Simulation summary

AcC9 (P-3m1), (0001) slab
functional: r2SCAN+D4
WF: 3.64 eV

K2NiF4-type Ca2GeO4 (I4/mmm), (112) slab
functional: r2SCAN
surface energy γ: 1.22 J/m2